Computed values

Compound & Space group & System & Functional & Remark & Result \\
\hline
Ag$_2$CdSiS$_2$Se$_2$ & Fmm2 & - & PBEsol & doubtful & ε(0) 11 \\
Mn$_3$CdN & Pm-3m & in the unit cell of Mn$_3$ZnN & LDA & - & N(E) within ~0.2 eV of E$_F$ 1.040 states/eV per atom; spin polarization near the Fermi level -3.51 %; largest local magnetic moment (spin contribution) 0.961 μ_B \\